DFT results

The (001) face of Zr₉S₂ (zirconium sulfide) (space group I4₁/amd, #141) (terminated by half a layer of Zr over 2 Zr and 2 Zr) was studied in r2SCAN meta-GGA, where its work function equals 3.6 eV.